First-principles data

formula & space group & case & functional & remark & result \\
\hline
TiGeN$_{2}$O & Cc, #9 & - & WC & - & direction-averaged hole mass m$_{h}$ (harmonic mean) 2.009 m_e \\
ZrPtS$_{4}$ & C2/m, #12 & - & r2SCAN+rVV10 & - & direction-averaged hole mass m$_{h}$ (harmonic mean) 0.855 m_e \\
NaVS3 & R3c & - & GGA-PBEsol & doubtful: the gap is so narrow that the bands may be inverted & direction-averaged hole mass m$_{h}$ (harmonic mean) 0.580 m_e \\
InScO$_{3}$ & P3m1, #156 & +2.4% biaxial strain in the (11-20) plane, other dimensions held & GLLB-SC & doubtful & direction-averaged hole mass m$_{h}$ (harmonic mean) 1.536 m_e \\
Al3Ga2P3Sb2 & R3m & - & r²SCAN & doubtful: the gap is so narrow that the bands may be inverted & direction-averaged hole mass m$_{h}$ (harmonic mean) 0.198 m_e \\
InCu$_{7}$O$_{4}$ & C2/m, #12 & - & PBE+D4 & - & direction-averaged hole mass m$_{h}$ (harmonic mean) 1.418 m_e \\
SrCaSn$_{2}$O$_{6}$ & P4/mmm, #123 & - & PBE+rVV10L & doubtful & direction-averaged hole mass m$_{h}$ (harmonic mean) 0.995 m_e \\
Mg5ZnO6 & C2/m & -2.4% biaxial strain in the (001) plane & GGA-PBEsol & doubtful & direction-averaged hole mass m$_{h}$ (harmonic mean) 1.614 m_e \\
zinc-blende BAs & - & - & GFN1-xTB (tight binding) & - & direction-averaged hole mass m$_{h}$ (harmonic mean) 0.203 m_e \\
Pb$_{2}$InNbO$_{6}$ & Amm2, #38 & -2% biaxial strain in the (100) plane & mBJ & - & direction-averaged hole mass m$_{h}$ (harmonic mean) 0.885 m_e \\
GeHf$_{5}$N$_{8}$ & I-4, #82 & - & r²SCAN & - & direction-averaged hole mass m$_{h}$ (harmonic mean) 3.111 m_e \\
WMoO$_{6}$ & P4cc, #103 & - & GGA-PBEsol & doubtful & direction-averaged hole mass m$_{h}$ (harmonic mean) 1.811 m_e \\
CsTlCl$_{3}$ & Fm-3m, #225 & - & vdW-DF2 & - & direction-averaged hole mass m$_{h}$ (harmonic mean) 0.708 m_e \\
Al$_{6}$PAs$_{5}$ & Pm, #6 & -3% biaxial strain in the (001) plane & rSCAN & - & direction-averaged hole mass m$_{h}$ (harmonic mean) 0.291 m_e \\
GaScY₂Ba₄Se₁₀ & Cm, monoclinic & - & r²SCAN & - & direction-averaged hole mass m$_{h}$ (harmonic mean) 0.509 m_e \\
La$_{2}$ScAlO$_{6}$ & P4/mmm, #123 & - & GGA-PBE & doubtful & direction-averaged hole mass m$_{h}$ (harmonic mean) 1.181 m_e \\
cubic CaZrO$_{3}$ & Pm-3m, #221 & at 1.5 GPa & GGA-PBEsol & doubtful & direction-averaged hole mass m$_{h}$ (harmonic mean) 1.253 m_e \\
Si$_{2}$GeO$_{6}$ & C222, #21 & at 5 GPa & r²SCAN & doubtful & direction-averaged hole mass m$_{h}$ (harmonic mean) 2.667 m_e \\
BaTiO$_{3}$ & Amm2, #38 & -1.2% biaxial strain in the (001) plane & GGA-PBEsol & doubtful & direction-averaged hole mass m$_{h}$ (harmonic mean) 1.141 m_e \\
MgTiO$_{3}$ & P4mm, #99 & - & LDA+U & doubtful & direction-averaged hole mass m$_{h}$ (harmonic mean) 1.384 m_e \\
delta-MgB$_{2}$H$_{8}$ & - & -0.5% biaxial strain in the (100) plane & r2SCAN+D4 & - & direction-averaged hole mass m$_{h}$ (harmonic mean) 2.055 m_e; ΔE vs. the undeformed cell 0.088 meV atom⁻¹; direction-averaged in-plane stress σ$_{ip}$ (positive for tension) -0.152 GPa \\
K$_{3}$Ta$_{2}$NbO$_{9}$ & P4/mmm, #123 & +4.5% shear strain between [100] and [001] & GGA-PBEsol & doubtful & direction-averaged hole mass m$_{h}$ (harmonic mean) 1.515 m_e \\
InBN$_{2}$ & P-62m, #189 & - & LDA & doubtful & direction-averaged hole mass m$_{h}$ (harmonic mean) 0.676 m_e \\
SrAl$_{2}$ZrO$_{6}$ & R32, #155 & - & LDA & doubtful & direction-averaged hole mass m$_{h}$ (harmonic mean) 1.108 m_e \\